First-principles data

- Gd2NCl3 [Pbcn], (100) surface, ending in Cl over Gd, from the bulk band edges: DFT-r2SCAN E_vac − E_VBM 7.00 eV